Calculated properties

Within optB88-vdW//rev-vdW-DF2, the reaction cyclo[C(CH3)CH2CH2CHCH]* → MeCpH* + H* on Si-terminated HfSi(210) (axes b < c < a) (MeCpH: 1-methylcyclopentadiene) (remark: not checked against measurements) is found to have a reaction energy for separately adsorbed reactants and products of 0.07 eV.
The etch step *InF + *O + HF(g) + HF(g) → *InF-F + *O-H + HF(g) (HF splitting its H-F bond over InF and O, with a second HF as the proton's relay) on fluorinated bixbyite In2O3(111), with 3.4 bridging F per nm² (at a site with one In that starts bonded to O at 2.15, O at 2.16, O at 2.20, O at 2.25, O at 2.27 and F at 2.28 Å, 1.78 nm² cell) was studied in HSE06-D3(BJ)//r2SCAN+rVV10 (remark: not checked against measurements), where its reaction energy ΔEr (free reactants → free products) equals -1.09 eV.
Within r2SCAN+rVV10//rev-vdW-DF2, the NH3* + I* -> NH2* + HI* step on the Si-terminated Mo5Si3(110) slab (remark: not checked against measurements) is found to have a reaction energy for separately adsorbed reactants and products of 1.19 eV.
Within rev-vdW-DF2, the reaction HfCpNCl* → HfCpCl* + N* on Hf/N-terminated HfN(100) (remark: this method puts whole depositions too far uphill) is found to have a reaction energy for separately adsorbed reactants and products of 2.13 eV.
The reaction Si-N + H2S → Si-SH + H-N of one molecule with one Si-N bond in amorphous SiOCN with 11% H (modelled as Si40O40N18C10H14) (mean over 3 typical bonds) was studied in rev-vdW-DF2 on r2SCAN+rVV10 geometries (remark: the same calculation in r2SCAN+rVV10 missed its lab check on reaction energies; the glass is a bond-switching model; at some sites the attacked bond doesn't fully break), where its E(product) − E(empty glass) − E(free molecule) equals 1.48 eV.
Within RPBE//r2SCAN+rVV10, the ligand transfer O* + CCl4 → O-CCl3* + Cl*, which hands Cl to a top Sc atom (originally bonded to 5 O) on clean Sc2O3(111), bixbyite (D5_3) structure (1.67 nm² cell) (remark: not checked against measurements; the ligand ends on another atom) is found to have a ΔE from the separated reactants to the product of -1.84 eV.
Within optB88-vdW//rev-vdW-DF2, the decomposition of surface-bound CCCH2CHC(O)O to surface-bound CCCH2CC(O)O and hydrogen adatom on Ir(100) (remark: not checked against measurements) is found to have a reaction energy for separately adsorbed reactants and products of -0.15 eV.
the reaction SiH3CH3* → SiH2CH3* + H* on Ni/Si-terminated NiSi(111) precovered with 1.7 CH2CHCH2 per nm² (1.16 nm² cell) was studied in rev-vdW-DF2 (remark: not checked against measurements), where its reaction energy for separately adsorbed reactants and products equals -1.18 eV.
SiCl3I* → SiCl2I* + Cl* on Co/Si-terminated CoSi2(110) was studied in RPBE//rev-vdW-DF2 (remark: not checked against measurements), where its reaction energy for separately adsorbed reactants and products equals -0.89 eV.
The reaction CH2* → CH* + H* (decomposition of an adsorbed fragment; the group's H moves to a surface Si atom that is two bonds from its site) bridging the two atoms of one dimer (Si and Si) on otherwise clean pseudomorphic Si0.5Ge0.5(001)-2×1 on Si (−2.0% in-plane strain) (2.36 nm² cell) was studied in r2SCAN+rVV10 (remark: not checked against measurements; one random arrangement of the alloy), where its energy of reaction equals 0.50 eV and its energy of reaction to the product, lowest-energy site found equals 0.44 eV.
The reaction SiH3* → SiH2* + H* (decomposition of an adsorbed fragment; the group's H moves to a surface N atom that is two bonds from its site, and its Si atom bonds to a surface In atom that is three or more bonds from its site) at two bonded surface atoms (In-H and N-SiH3) on otherwise clean (10-10)-oriented InN surface (1.61 nm² cell) was studied in r2SCAN+rVV10 (remark: not checked against measurements; other bonds change too; the product isn't quite the equation's), where its energy of reaction equals 0.31 eV.
Within RPBE//r2SCAN+rVV10, the reaction C2H5* + H* → C2H6(g) (recombinative desorption) at two bonded surface atoms (In-C2H5 and P-H) on otherwise clean InP(110) (1.47 nm² cell) (remark: not checked against measurements) is found to have a reaction energy with products at infinite separation of -0.61 eV, a reaction energy to the adsorbed products, before desorption of -0.46 eV and an energy needed to release the adsorbed product into the gas phase of -0.14 eV.
Within rev-vdW-DF2//r2SCAN+rVV10, the reaction O-H* + O-Si(OH)3* → (O)2Si(OH)2* + H2O (condensation; following O-H* + SiCl4 → O-SiCl3* + HCl and then O-SiCl3* + H2O → O-SiCl2(OH)* + HCl and then O-SiCl2(OH)* + H2O → O-SiCl(OH)2* + HCl and then O-SiCl(OH)2* + H2O → O-Si(OH)3* + HCl; the grafted Si is bonded to one O of the surface) on amorphous SiO2 with 4.1 OH per nm² (1.45 nm² cell) (remark: not checked against measurements; one patch of a glass that a learned potential made) is found to have a reaction energy ΔE with the products at infinite separation of 0.76 eV, a reaction energy at the most stable site found, to the separated products of 0.56 eV, a reaction energy to the adsorbed products, before desorption of 0.26 eV and an energy change on desorption of the product molecule (adsorbed → gas) of 0.49 eV.
The etch step (*Ge)3GeCl + F(g) → (*Ge)2GeClF + *Ge• (F• breaking the Ge-Ge back bond) on Ge(111) with a monolayer of Cl (one on each outermost Ge atom) (1.25 nm² cell) was studied in HSE06-D3(BJ)//r2SCAN+rVV10 (remark: not checked against measurements; its electronic state is in doubt), where its reaction energy ΔEr (product relative to isolated reactants) equals -1.97 eV.
CH3OH* → CH2OH* + H* on Ru(0001) precovered with 5.9 CO/nm² (1.02 nm² cell) was studied in optB88-vdW//rev-vdW-DF2 (remark: not checked against measurements), where its reaction energy for separately adsorbed reactants and products equals 0.13 eV.
Within HSE06-D3(BJ)//r2SCAN+rVV10 with a CCSD(T) cluster correction, the etch step (*Si)(*SiH)2Si(OH) + OH(g) → Si-O-Si, with the radical bridging the two atoms whose bond has parted (OH• breaking the Si-Si chain bond) on Si(110) covered by 1 ML H (one per top Si atom) (1.25 nm² cell) (remark: not checked against measurements) is found to have a ΔE from the separated reactants to the product of -1.90 eV.
cleavage of iodine from surface-bound AlClI3, with AlClI2 and I both staying adsorbed, on NiAl(100) terminated by aluminum was studied in optB88-vdW//rev-vdW-DF2 (remark: this method puts whole depositions too far uphill; an adsorbate has partly split), where its reaction energy for separately adsorbed reactants and products equals -0.11 eV.
the reaction Cu(CH3C(O)CHC(CH2)O)* → Cu* + CH3C(O)CHC(CH2)O* on Al/Cu-terminated θ-CuAl2(101) was studied in RPBE//rev-vdW-DF2 (remark: this method puts whole depositions too far uphill), where its reaction energy for separately adsorbed reactants and products equals -0.31 eV.
The reaction Y-O + HCl → Y-Cl + H-O of one molecule with one Y-O bond in amorphous Y2O3 network (at one 2.19 Å bond picked for a low transition state, with the attacked Y bonded to 6 O, and the leaving O to 3 Y at angles of 113° and 124° to the bond) was studied in r2SCAN on r2SCAN+rVV10 geometries (remark: the same calculation in r2SCAN+rVV10 missed its lab check on reaction energies; a learned potential made the glass; other bonds change too; the search is unsure in glasses with a metal; the molecule falls apart with no barrier; the attacked bond doesn't fully break), where its E(product) − E(empty glass) − E(free molecule) equals -0.88 eV.
the surface reaction CH2CC* → CHCC* + H* over η2-CuAl(001) (Al/Cu termination, b < c < a setting) was studied in RPBE//rev-vdW-DF2 (remark: not checked against measurements), where its reaction energy for separately adsorbed reactants and products equals 0.51 eV.
Within HSE06-D3(BJ)//r2SCAN+rVV10, the etch step (*N)SiF3 + HF(g) → *NH + SiF4(g) (HF breaking the last Si-N back bond; once the site has reacted with 2 HF) on a-Si3N4 (NH2 areal density = 4.3 nm⁻², NH areal density = 4.3 nm⁻²) (at the Si that starts bonded to F at 1.57, F at 1.58, F at 1.59 and N at 1.68 Å, whose 1.68 Å bond breaks, 1.16 nm² cell) (remark: not checked against measurements; its edge-sharing tetrahedra may be unusually reactive; one patch of a glass that a learned potential made; one site of one small amorphous model; the reference surface relaxed to a lower form; the surface is metastable, as it has a lower form) is found to have a reaction energy ΔEr (free reactants → free products) of -0.66 eV, a ΔE (separated reactants → adsorbed products) of -1.06 eV and an energy required to desorb the volatile reaction product of 0.40 eV.
The reaction Zn-O + HCl → Zn-Cl + H-O of one molecule with one Zn-O bond in amorphous InGaZnO4 (at one 2.05 Å bond picked for a low transition state, with the attacked Zn bonded to 4 O, and the leaving O to 2 Ga and 2 Zn at angles of 99°, 113° and 126° to the bond) was studied in r2SCAN on r2SCAN+rVV10 geometries (remark: the same calculation in r2SCAN+rVV10 missed its lab check on reaction energies; a learned potential made the glass; other bonds change too; the search is unsure in glasses with a metal; the molecule falls apart with no barrier), where its E(product) − E(empty glass) − E(free molecule) equals 0.01 eV.
Within HSE06-D3(BJ)//r2SCAN+rVV10, the reaction CH3* + H* → CH4(g) (recombinative desorption) at two bonded surface atoms (B-CH3 and N-H) on otherwise clean (10-10)-oriented GaN surface (1.32 nm² cell) (remark: not checked against measurements) is found to have a reaction energy with products at infinite separation of 0.62 eV, a reaction energy to the adsorbed products, before desorption of 0.34 eV and an energy needed to release the adsorbed product into the gas phase of 0.28 eV.
the elementary step *SiH3Br → *SiH3 + *Br over Sc/Si-terminated ScSi(010) (lattice parameters ordered c < a < b) was studied in rev-vdW-DF2 (remark: not checked against measurements), where its reaction energy for separately adsorbed reactants and products equals -1.20 eV.
Within rev-vdW-DF2, dissociation of adsorbed Al(C2H5)Br into Al(C2H5)* and Br* on Al-terminated ZrAl3(110) (D0₂₃ structure) (remark: this method puts whole depositions too far uphill) is found to have a reaction energy for separately adsorbed reactants and products of -0.10 eV.
Within optB88-vdW//rev-vdW-DF2, the reaction BHCl2* → BCl2* + H* on Rh(100) (remark: not checked against measurements) is found to have a reaction energy for separately adsorbed reactants and products of -0.27 eV.
the surface reaction Ta(NH3)I5(ads) → Ta(NH2)(HI)I4(ads) on N-terminated ε-TaN(10-11) was studied in r2SCAN+rVV10//rev-vdW-DF2 (remark: this method puts whole depositions too far uphill), where its reaction energy for separately adsorbed reactants and products equals 1.51 eV.
Within optB88-vdW//rev-vdW-DF2, the decomposition of surface-bound CH3N(CH3)NH to surface-bound CH3N(CH2)NH and hydrogen adatom on Pt(111) (remark: not checked against measurements) is found to have a reaction energy for separately adsorbed reactants and products of 0.12 eV.
the dissociation step *Ru(C2H4)F4 → *RuF4 + *C2H4 on the (110) facet of RuAl terminated by both Al and Ru was studied in rev-vdW-DF2 (remark: this method puts whole depositions too far uphill), where its reaction energy for separately adsorbed reactants and products equals -0.56 eV.
Within RPBE//rev-vdW-DF2, the reaction Si2H6* → 2 SiH3* on Si-terminated NbSi2(10-12) precovered with 7.8 CH3O per nm² (1.53 nm² cell) (remark: not checked against measurements; the surface itself rearranges; an adsorbed state may be short-lived; it may split as it lands; the layer rearranges into a higher form than its reference, and a lower one may exist) is found to have a reaction energy for separately adsorbed reactants and products of 1.47 eV.
Within RPBE//r2SCAN+rVV10, the reaction O-H* + O-Hf(C5H5)(NMe2)2* → (O)2Hf(C5H5)(NMe2)* + HNMe2 (later ligand exchange; following O-H* + HfCp(NMe2)3 → O-Hf(C5H5)(NMe2)2* + HNMe2; the grafted Hf is bonded to one O of the surface) on OH-terminated amorphous Ta2O5 (4.7 OH nm⁻²) (1.27 nm² cell) (remark: not checked against measurements; one patch of a glass that a learned potential made; the starting surface has a lower form) is found to have a reaction energy ΔE with the products at infinite separation of -0.87 eV, a reaction energy at the most stable site found, to the separated products of 0.17 eV, a reaction energy to the adsorbed products, before desorption of -0.94 eV and an energy change on desorption of the product molecule (adsorbed → gas) of 0.08 eV.
Within optB88-vdW//rev-vdW-DF2, the reaction Si3H8* → SiH3SiHSiH3* + H* on Si-terminated PtSi(011) (axes b < a < c) precovered with 3.8 CH3 per nm² (1.58 nm² cell) (remark: not checked against measurements) is found to have a reaction energy for separately adsorbed reactants and products of -1.26 eV.